Computed values

We ran PBEsol ΔSCF on r2SCAN+rVV10 geometries on a surface W atom (bonded to 10 W, and to 2 C and Ru of the adsorbate; 0.1 Å above the adsorbate-free surface's top heavy atom) beside intact adsorbed RuCp2 on clean W(110) (surface concentration Γ = 0.88 nm⁻²) (remark: its lab check passed, but had no case like this; partly dissociated, with a bond stretched by over 18%) and found that its binding energy of the W 4f7/2 photoemission line (zero at the Fermi level, calibrated using one measured line) is 31.34 eV and its tungsten 4f7/2 core-electron binding energy shift (ΔCEBE) from the same level in the substrate is -0.05 eV.
When a W atom (bonded to 2 O at 2.18 to 2.35 Å and 7 W at 2.59 to 3.15 Å; 2.7 Å from the defect's centre; in the electrode's outer plane) at a W vacancy (in the electrode's outer plane) in a stack of W(110)/m-HfO$_2$(010)/W(110) stack with 5.6 extra O atoms per nm² is calculated with r2SCAN ΔSCF (remark: atoms' shifts narrowly missed their lab check; one small model of the interface), the tungsten 4f7/2 photoelectron binding energy E$_b$ below the Fermi level, calibrated to one experimental reference line is 31.38 eV and the W 4f binding energy shift with respect to the average peak position within the electrode without the defect is 0.28 eV.
We ran PBEsol ΔSCF on r2SCAN+rVV10 geometries on a W atom (in Cl4W; bonded to 4 Cl, and to 3 Mo of the surface) of the adsorbed product of the step WCl5 → WCl4* + Cl* on clean Mo(110) (surface concentration Γ = 0.89 nm⁻²) (remark: its lab check passed, but had no case like this; its calibration, in a metal, may not carry over; the product may have lower forms; less sure for a transition metal in a compound) and found that its binding energy of the W 4f7/2 photoemission line (zero at the Fermi level, calibrated using one measured line) is 31.58 eV.
We ran LAK ΔSCF on r2SCAN geometries on a W atom (bonded to 2 O at 2.02 to 2.20 Å and 7 W at 2.61 to 3.27 Å; in the electrode's outer plane) in a stack of sandwich of non-crystalline Al$_2$O$_3$ between tungsten (110) slabs enriched in oxygen by 6.2 atoms per nm² (remark: atoms' shifts narrowly missed their lab check; one small model of the interface; the stack has a lower, rebuilt form) and found that its tungsten 4f7/2 photoelectron binding energy E$_b$ below the Fermi level, calibrated to one experimental reference line is 31.56 eV and its ΔE$_B$(W 4f) relative to the mean line inside the electrode is 0.36 eV.